We ran PET-MAD-S 1.6+D3(BJ) (machine-learned potential) on Po3Sb2 (#166) and found that its bulk elastic modulus is 44 GPa. When Sc2OsPd (P4/mmm) is calculated with DFT (PBEsol), the bulk elastic modulus is 149 GPa. We ran r2SCAN meta-GGA on Ta5Mn4Fe (P4/mmm) and found that its bulk elastic modulus is 246 GPa. When Ti2Nb2Ge3 (#166) is calculated with MACE-MPA-0 (machine-learned potential) (remark: doubtful: it relaxed to a cell whose proportions differ from the given one's by over 8%), the bulk elastic modulus is 114 GPa. When LuIn2 (#191) is calculated with MACE-MPA-0 (machine-learned potential), the bulk elastic modulus is 53 GPa. We ran PET-OMat-S (machine-learned potential) on Ta2Nb2SiP7 (#1) and found that its bulk elastic modulus is 134 GPa. When MnFeCoPt (#119) (constrained to the MnFeCoNi lattice) is calculated with DFT (PBEsol), the bulk elastic modulus is 417 GPa. We ran r2SCAN meta-GGA on ScInS2 (#166) and found that its bulk elastic modulus is 53 GPa. We ran DFT (PBEsol) on YPdSb2 (#129) and found that its bulk elastic modulus is 77 GPa. When ordered NaBr0.5I0.5 (#166) is calculated with DFT (PBEsol), the bulk elastic modulus is 20 GPa. When VRu3 (#221) is calculated with PBEsol+SOC, the bulk elastic modulus is 306 GPa. We ran rev-vdW-DF2 on SnSeS (#115) and found that its bulk elastic modulus is 28 GPa. We ran MACE-MPA-0 (machine-learned potential) on CsPdBr3 (#194) and found that its bulk elastic modulus is 13 GPa. When V2NbCu3 (#123) is calculated with DFT (PBEsol), the bulk elastic modulus is 185 GPa. When CoSnF6 (#148) is calculated with r2SCAN meta-GGA, the bulk elastic modulus is 29 GPa. We ran DFT (PBEsol) on ordered Hg0.75Zn0.25Se0.5Te0.5 (#160) and found that its bulk elastic modulus is 48 GPa. When MgTa2S4 (Pnnm) is calculated with PET-OMat-S (machine-learned potential), the bulk elastic modulus is 93 GPa. We ran HSE06 hybrid DFT on SrPbMgH6 (#156) and found that its bulk elastic modulus is 32 GPa. When C8H7BrSe2 (P-1) is calculated with rVV10, the bulk elastic modulus is 13 GPa. When Sc2FeGa4Sn2 (#139) is calculated with DFT (PBEsol), the bulk elastic modulus is 88 GPa. When ordered Sc2Sn0.5Ge0.5Se (#10) is calculated with PET-OMAD-S (machine-learned potential), the bulk elastic modulus is 75 GPa. We ran SevenNet-l3i5 (machine-learned potential) on YAlCO (#186) and found that its bulk elastic modulus is 149 GPa. We ran r2SCAN meta-GGA on In2C3N6 (#12) and found that its bulk elastic modulus is 102 GPa. When Al2STe2 (#44) is calculated with r2SCAN meta-GGA, the bulk elastic modulus is 26 GPa. We ran DFT (PBEsol) on Ca2GeO4 (I4/mmm) (at 16 GPa) and found that its bulk elastic modulus is 219 GPa. We ran GFN1-xTB (tight binding) on In7P4As3 (#160) (R3m ordering, 29% unlike pairs) and found that its bulk elastic modulus is 61 GPa. We ran MACE-MPA-0 (machine-learned potential) on Cr2Co2C (#166) and found that its bulk elastic modulus is 214 GPa. When W2Ru5Co (#38) is calculated with MACE-MPA-0 (machine-learned potential), the bulk elastic modulus is 345 GPa. We ran DFT-LDA on FeNi7 (#187) and found that its bulk elastic modulus is 250 GPa. We ran DFT (PBEsol) on cubic KTO (starting from the Pm-3m structure) and found that its bulk elastic modulus is 204 GPa. When it is measured, the bulk modulus is 230 GPa. When Mn2Rh3Ge (P63/mmc) is calculated with r2SCAN meta-GGA (remark: not the ground state), the bulk elastic modulus is 169 GPa. We ran DFT (PBEsol) on Sc2FeGa4Ge2 (#139) and found that its bulk elastic modulus is 99 GPa.